Simulation summary

[rev-vdW-DF2] Bi2In2GaSbSe9 in Cm (remark: doubtful: the cell and its end members may not have kept one structure): mixing enthalpy with respect to C2/m Bi2In2Sb2Se9 and C2/m Bi2In2Ga2Se9 = 0.042 meV/atom